DFT results

When the 121Sb Mössbauer spectrum of BaAuSbTe3 (P21/m) is calculated with r²SCAN+rVV10, the Sb isomer shift relative to InSb is -7.11 mm/s, the Sb Mössbauer quadrupole coupling constant e²qQ is 2.70 mm/s, the EFG tensor eigenvalue V_zz for Sb is -6.16 ×10²¹ V/m² and the antimony electric field gradient (EFG) asymmetry parameter is 0.04.
When Ca8PtSn2 (C2/m) is calculated with r2SCAN, the mean Ca Bader volume is 18.4 Å^3, the mean Pt Bader volume is 67.4 Å^3 and the mean Sn Bader volume is 62.7 Å^3.
When Cs3La3HfS8 (R-3m) is calculated with r²SCAN+rVV10 shifted to the HSE06 gap, the ordinary index n_o at 589 nm (E ⊥ c) is 2.34 and the index of refraction along c at a wavelength of 589 nm is 2.18.
We ran r2SCAN on Zr3Al (Pm-3m) and found that its wavelength of the dip in reflectivity is 620 nm and its reflectivity at the dip wavelength is 52 %.
When monoclinic Eu3 H3 O8 V1 (P2_1/m) is calculated with r2SCAN, the formation energy per atom is -2.57 eV/atom.
We ran r²SCAN+U on trigonal As2 Ce1 Cr1 O8 (P-3) and found that its 5d-projected electron count per Ce site in the occupied bands is 1.0, its centre of gravity of the occupied Ce 5d states with respect to the top of the valence band is -3.89 eV, its 4f-projected electron count per Ce site in the occupied bands is 1.2, its centre of gravity of the occupied Ce 4f states with respect to the top of the valence band is -0.13 eV, its 3d-projected electron count per Cr site in the occupied bands is 4.0 and its centre of gravity of the occupied Cr 3d states with respect to the top of the valence band is -2.78 eV.
When monoclinic Br1 F2 In1 (C2/m) is calculated with r²SCAN+rVV10, the hole DOS mass m_dh is 7.4 m_0, the N_V (300 K) is 5.1e+20 per cm³ and the E(VB) − E(VB−1) is 0.05 eV.
When monoclinic Cl6 Cu2 K2 Mn1 (C2/m) is calculated with HSE06, the computed minimum vertical gap between the valence and conduction bands is 3.63 eV.